DFT results

germanium (space group Fd-3m) with a substitutional gallium concentration of 1.4×10²¹ atoms/cm³ (3.12 at.%), non-SOC calculation, ordered array of neutral impurities, host at its undoped r2SCAN lattice constants, conduction band edge defined at L | TASK on r²SCAN geometries (remark: not checked against measurements) | number of free holes per dopant 1